Calculated properties

With DD-PBE0 on HSE06 geometries, we obtain for the Sn_Hf–S_O complex in monoclinic hafnia (charge -1, spin 1/2, on the O site with 3 Hf at a mean 2.08 Å, about C1 symmetry, nucleus: S with 1 Sn at 2.38 Å, 3 Hf at 2.39 to 3.06 Å and 1 O at 2.69 Å, part of the defect, 2.38 Å from the atom with the most spin) (remark: this charge is never the stable one; the isotropic part lacks core polarization) a ³³S hfcc a_iso of 42.8 MHz and a uniaxial hyperfine constant (A∥ − a)/2 of sulfur-33 of 15.3 MHz.

With r2SCAN, we obtain for 3C-SiC (F-43m) with Se on 3.12% of the C sites (1.5×10²¹ cm⁻³) (periodic array of neutral dopants, at the undoped r2SCAN lattice, no spin-orbit coupling) (remark: the same calculation in HSE06 missed its lab check; the mass is rough, as the band is strongly mixed) a m*_e,opt of 0.412 mₑ and a bare plasma energy of 3.18 eV.

With LAK on r2SCAN geometries, we obtain for a Ga atom (bonded to 4 O; 3.45 Å from the defect) at an O vacancy holding one H (charge +1; as H on metal; the missing O was bonded to 3 Ga; nearest metals Ga at 1.8 Å, Ga at 2.0 Å, Ga at 2.5 Å, Ga at 3.4 Å and In at 3.6 Å) in amorphous In-Ga-Zn oxide (In:Ga:Zn = 1:4:1) (remark: such values missed their lab check; a learned potential made the glass) a C_Q(⁷¹Ga) of -12.9 MHz.

With ωB97M-V/SMD//B3LYP-D4, we obtain for GeH3-SiH3 Ge-Si bond oxidation by peracetic acid (PAA) with HF in water, cluster model of SiGe (3 further explicit waters, etchant at 1 mol/L, its parts already together, one-step oxidation) (remark: this method missed its lab check; the change with temperature is unreliable; ωB97M-V's barriers for Ge and SiGe are far above those from measured etch rates) a ΔG‡ at 80 °C (maximum rise in G from the reactants or any prior minimum) of 129.8 kJ mol⁻¹ and a log10 of the reaction rate per bond in 1/s from the Eyring equation at 80 °C with the preassociated etchant complex at 1 M of -6.3.

Calculations on Al_Si near the SiO2/Al0.25Ga0.75N polar-face interfaces (2.4 Å into the amorphous SiO2 from interface 1, the metal face, (0001), of Al0.25Ga0.75N against SiO2, at a site bonded to 4 O) with HSE06 (remark: one site in one model; involves a charge at which the stack's own anions bond to each other; this method missed its lab check) yield an effective electron correlation energy, U_eff, of the defect in charge state 0 of 0.18 eV.

Calculations on a bilayer of GaSe-type In2SSe (S-In-In-Se from the bottom) on InSe in AbbA BaaB stacking (sites lettered from the bottom, anions in capitals, strained to a common lattice) with LDA (remark: not checked against measurements) yield a theoretical electronic band gap of 1.16 eV.

Calculations on O_i near the a-Al2O3/a-InGaZnO4 interface (5.0 Å into the amorphous Al2O3 from interface 2, bonded to 1 O at charge +2, bonded to 3 Al at charge -2) with HSE06 (remark: one site in one model; a metastable level; not converged with the cell's size; its depth differs with its charge; this method missed its lab check; includes rebonding) yield a mass-weighted displacement ΔQ between charge states 0 and -1 of 16.7 amu^½ Å.

With HSE06 on r2SCAN geometries, we obtain for an O atom (bonded to 3 In and 1 Ga; 3.86 Å from the defect) at interstitial H (charge +1; as a hydroxyl; nearest metals Zn at 2.4 Å, Ga at 2.5 Å, In at 2.7 Å, Zn at 2.8 Å and Zn at 2.9 Å) in amorphous phase of In-Ga-Zn-O with 1:2:1 cation stoichiometry (remark: such values missed their lab check; a learned potential made the glass) a ¹⁷O QCC (C_Q) of 2.78 MHz.

Calculations on the second transition state in the aqueous cleavage of the W-O bond of WO2(OH)-OWO2OH (a cluster model of WO3) by HF2⁻ (2 further explicit waters, etchant at 1 mol/L, a path on which the metal first binds the new group; at this point: W-F forms and H transfer) with ωB97M-V/SMD//B3LYP-D4 yield a WBI(W–O_leaving) of 0.62, an intrinsic atomic orbital partial charge on the central tungsten atom of 2.11 e, an intrinsic atomic orbital (IAO) charge of the departing oxygen of -0.82 e and a forming-bond W–F Wiberg index of 0.16.

With r2SCAN+rVV10//rev-vdW-DF2, we obtain for the reaction HCOOH* → HCO* + OH* on Rh(211) precovered with 1.7 acac per nm² (1.78 nm² cell, acac: acetylacetonate) (remark: the same calculation in rev-vdW-DF2 missed its lab check on clean surfaces' barriers; the slab's lower magnetic state isn't used) an activation energy from the adsorbed reactant of 0.47 eV and a reverse activation barrier from the separately adsorbed products of 1.17 eV.

With r2SCAN with HSE06 band edges + a polaron self-interaction correction, we obtain for Gd on Ge's site in rutile GeO2 [P42/mnm] (remark: such peaks were too low in GaN; this method missed its lab check on levels) a peak photon energy emitted if electron capture by the 0 charge state is radiative of 1.81 eV.

With HSE06 ΔSCF on r2SCAN+rVV10 geometries, we obtain for a Zr atom (in C5H5Zr; bonded to 5 C, and to 3 O of the surface) of the adsorbed product of the step O-H* + (O)2Zr(C5H5)(NMe2)* → (O)3Zr(C5H5)* + HNMe2 (earlier: ZrCp(NMe2)3 binds at O-H and loses NMe2 as HNMe2, then the grafted group loses NMe2 as HNMe2 to another O-H) on hydroxylated monoclinic ZrO2(-111), with 4.5 bridging OH per nm² (coverage 0.75 per nm²) (remark: its lab check passed, but had no case like this; the product may have lower forms; less sure for a transition metal in a compound) a Zr 3d5/2 core-level shift with respect to the substrate line of -0.28 eV.

With RPBE//rev-vdW-DF2, we obtain for the reaction Ni(acac)2(g) + 23/2 O2(g) → Ni(s) + 10 CO2(g) + 7 H2O(g) (acac: acetylacetonate) (remark: this method missed its lab check, putting depositions too far uphill) an electronic energy of reaction of -46.96 eV, a free energy change of the reaction at 200 °C, 1 bar of each gas of -49.61 eV, a free energy change of the reaction at 300 °C, 1 bar of each gas of -50.19 eV and a free energy change of the reaction at 400 °C, 1 bar of each gas of -50.77 eV.

Calculations on the Zn_Ga–Mn_Ga complex in wurtzite gallium(III) nitride (charge -1, spin 2, about Cs symmetry, nucleus: Ga with 4 N at 1.92 to 1.96 Å, 3.16 Å from the atom with the most spin, mean of 2 alike) with r2SCAN on HSE06 geometries yield a nuclear quadrupole coupling constant (NQCC) of gallium-69 of -10.4 MHz and a local spin population from Voronoi analysis of 0.008 electrons.

With HSE06, we obtain for an Au_Ge center in cristobalite-like germanium diselenide [I-42d] (remark: a further charge may be stable) a maximum stable charge state of 2 e.

With r2SCAN, we obtain for a Zn atom (bonded to 4 O; 2.50 Å from the defect) at interstitial H (charge +1; as a hydroxyl; nearest metals Zn at 2.4 Å, In at 2.5 Å, Zn at 2.5 Å, Ga at 2.6 Å and Zn at 2.7 Å) in amorphous phase of In-Ga-Zn-O with 3:2:1 cation stoichiometry (remark: not checked against measurements; a learned potential made the glass; without the cell's charged background, about 0.2 eV higher per unit of positive charge; with the core hole its sign may differ) a Zn 1s binding energy shift in the initial-state approximation, relative to the Zn mean in the pristine film of 0.57 eV and a Zn 1s BE shift (initial state only, same atom, defective minus pristine) of 0.32 eV.

With HSE06, we obtain for the Si_Al–Cl_O complex in sapphire (aluminum oxide) (charge -1, spin 1/2, about C1 symmetry, nucleus: Cl with 3 Al at 2.13 to 2.22 Å, part of the defect, 2.71 Å from the atom with the most spin) (remark: the isotropic part lacks core polarization; in a test radical the isotropic part was over 25% off the all-electron value) a smallest-magnitude principal value of the ³⁵Cl hyperfine tensor of 39.3 MHz, an intermediate-magnitude principal value of the ³⁵Cl hyperfine tensor of 39.9 MHz and a ³⁵Cl principal hyperfine coupling constant of largest magnitude of 53.1 MHz.

With r2SCAN with half a core hole, we obtain for an O atom (neighbours In at 2.08 Å (which has 5 O), In at 2.10 Å (4 O), In at 2.17 Å (6 O); 2.85 Å from the defect) at an O vacancy (charge 0; the missing O was bonded to 1 In, 1 Ga and 2 Zn; nearest metals Ga at 1.7 Å, Zn at 1.7 Å, In at 2.6 Å, Zn at 2.8 Å and Ga at 3.7 Å) in amorphous InGaZnO4 (cooled at 3 K/ps) (1 eV broadening, energy scale calibrated to ZnO's measured peak) (remark: such values missed their lab check; a learned potential made the glass) an onset energy of the oxygen K-edge NEXAFS spectrum at the 0.25 Mb level of 530.92 eV, a center of mass of the O K-edge XAS spectrum between 528 and 548 eV of 538.07 eV, a location of the 1st of 3 maxima in the O K-edge absorption cross-section of 533.1 eV, a photon energy of O K-edge absorption peak 2 of 3 of 538.6 eV and an energy position of peak 3 of 3 in the O K-edge absorption spectrum of 546.3 eV.

Calculations on an F atom (in F5W; bonded to W; F-W 1.83 Å; one of 2 alike) of reacted WF6 (split into F5W (on In and O) and F (on In)) on clean In2O3(111) (bixbyite, space group Ia-3) (coverage 0.56 per nm²) with r2SCAN on r2SCAN+rVV10 geometries (remark: other products may be lower; less sure, as electrons probably drifted into a level that the hole pulls down) yield a Bader charge on F in the core-hole state, including the charge of the hole of 0.07 e and a Bader electron gain ΔN of the adsorbate in response to core ionization (overestimates the transferred charge) of 0.31.

Calculations on B hopping between interstitial positions in A-type lanthana (path: the lowest for long-range travel within one plane, charge -1) with r2SCAN (remark: a change of spin could lower the barrier; a rival form or path lies close; the supercell may bias an open shell's anisotropy; not checked against measurements) yield a strain derivative of the migration barrier for biaxial strain in the (001) plane (tensile positive) of -4 meV/%, a (∂E_m/∂ε)_min over orientations, uniaxial stress along [100], tension positive of -54 meV/% and a highest change in migration barrier per unit tensile strain over all orientations, uniaxial stress along [100] of 52 meV/%.

With optB88-vdW//rev-vdW-DF2, we obtain for the reaction Mo(C6H6)* → Mo* + C6H6* on Mo/Si-terminated tetragonal MoSi2(110) (remark: this method puts whole depositions too far uphill) an energy of reaction with all species adsorbed separately of 1.56 eV.

With r2SCAN+rVV10, we obtain for the band of the antisymmetric Hf-Cl stretch of Cl bonded to Hf (one mode per cell) at the reacting site after the step Y-O-H* + HfCl4 → Y-O-HfCl3* + HCl (earlier: YCp3 binds at O-H and loses Cp as CpH, then H2O replaces the grafted group's Cp with OH, releasing CpH (twice)) on OH-terminated α-cristobalite SiO2(101) with 4.9 single Si-OH groups per nm² (1.6 nm² cell) (remark: such values missed their lab check in r2SCAN+rVV10; one OH had gained or lost an atom beforehand, which the equation doesn't show; the product may have lower forms; less sure, as it couples to atoms that were held) a vibrational frequency in the harmonic approximation of 359 cm-1 and a ν̃_harm with H replaced by ²H of 358 cm-1.

With r2SCAN on HSE06 geometries, we obtain for the v_Al–S_N complex in 2H-aluminum nitride (charge +1, spin 3/2, about Cs symmetry, nucleus: N with 4 Al at 1.89 Å, 2.87 Å from the atom with the most spin, mean of 2 alike) (remark: the ground state is unsure; in a test radical the isotropic part was over 25% off the all-electron value) an isotropic part of the nitrogen-14 hyperfine tensor of 1.71 MHz and a dipolar hyperfine coupling T of ¹⁴N (A∥ = A_iso + 2T) of 0.87 MHz.

With r2SCAN+rVV10, we obtain for the etch step COF2(g) → COF (on 1 As) + F (on 1 In) (COF2 breaking its C-F bond) on unpassivated In0.5Ga0.5As(110) surface (1.46 nm² cell) (remark: the alloy is an ordered stand-in; the saddle covers only a later part of the step) a scissile F–C bond length in the transition structure of 1.69 Å.